[PBEsol] Zn₂Ga₃AlO₈ (space group R-3m): calculated VBM–CBM gap = 2.79 eV
[HSE06] Hf₅WCo₄ (space group P4/mmm): calculated VBM–CBM gap = 0.00 eV